[DFT-r2SCAN] cubic ZnFe₃ in #225: formation energy = 0.04 eV per atom
[DFT-r2SCAN] rhombohedral Ru₄Ti₃Sb₂ in #160: formation energy = -0.68 eV per atom
[DFT-PBEsol] monoclinic ZnIr₃Ti₂ in #12: formation energy = -0.75 eV per atom
[DFT-r2SCAN] TaW2Au in P4/nmm: formation energy = -0.03 eV per atom
[DFT-r2SCAN] hexagonal manganese monogermanide (MnGe) in #194: formation energy = -0.12 eV per atom
[DFT-r2SCAN] KNi5InN2 in P4/mmm: formation energy = -0.06 eV per atom
[DFT-r2SCAN] rhombohedral Os₃ReTa₃Lu in #166: formation energy = -0.38 eV per atom
[DFT-r2SCAN] tetragonal W₄VSb in #129: formation energy = -0.02 eV per atom
[DFT-r2SCAN] tetragonal Pt₂Pd₅IrCo₂ in #123: formation energy = 0.00 eV per atom
[DFT-r2SCAN] orthorhombic AlCuSi₂As₄ in #31: formation energy = -0.21 eV per atom
[r²SCANh] triclinic K₁₆N₁₆O₁₆ClF₃₁ in #1: formation energy = -1.40 eV per atom
[DFT-r2SCAN] trigonal Ir₂NiO₆ in #150: formation energy = -0.92 eV per atom
[DFT-r2SCAN] Mg2CdO3 in P-3m1: formation energy = -2.36 eV per atom
[DFT-r2SCAN] triclinic V₄Li₃NaO₁₂ in #1, non-spin-polarized: formation energy = -2.53 eV per atom
[DFT-r2SCAN] orthorhombic NbTi₃LaN₅ in #25: formation energy = -1.69 eV per atom
[DFT-r2SCAN] cubic CoTiGe in #216: formation energy = -0.45 eV per atom
[DFT-HSE06] Ni2FeSbO6 in R3: formation energy = -1.53 eV per atom
[DFT-r2SCAN] orthorhombic Ir₂Mo in #63: formation energy = -0.36 eV per atom
[DFT-r2SCAN] trigonal PbBAsO₅ in #144: formation energy = -1.79 eV per atom
[DFT-r2SCAN] hexagonal indium monotelluride (InTe) in #190: formation energy = -0.47 eV per atom; vs experimental value: InTe (I4/mcm): formation enthalpy -0.373 eV/atom (298 K)
[DFT-r2SCAN] cubic Na₃Al₂P₃O₁₂ in #230: formation energy = -2.69 eV per atom
[r²SCAN+rVV10] hexagonal Bi₄SnTi₃Cs in #191: formation energy = -0.39 eV per atom
[DFT-r2SCAN] SrPt3Al2 in P6/mmm: formation energy = -1.11 eV per atom
[r²SCAN+U] orthorhombic rubidium chromate (Rb₂CrO₄) in #62: formation energy = -2.08 eV per atom; vs experimental value: formation enthalpy -2.094 eV/atom (298 K)
[r²SCAN+rVV10] monoclinic Rb₃SeS₄ in #5: formation energy = -0.86 eV per atom
[DFT-r2SCAN] tetragonal MgLiOF in #123: formation energy = -2.76 eV per atom
[HSEsol] orthorhombic Mo₂PtO₈ in #58: formation energy = -1.49 eV per atom
[r²SCAN+U] CrTa16Mo7O48 in Cm: formation energy = -2.75 eV per atom
[DFT-r2SCAN] hexagonal Ba₃BO₃P in #194: formation energy = -2.50 eV per atom
[DFT-r2SCAN] orthorhombic Ga₆CdHg₂Pd₂Ir₄Ru in #25: formation energy = -0.40 eV per atom
[DFT-r2SCAN] ScMoGa5Ge in Cmmm: formation energy = -0.21 eV per atom
[r²SCAN+rVV10] tetragonal AuCs₅Se₂ in #140: formation energy = -1.05 eV per atom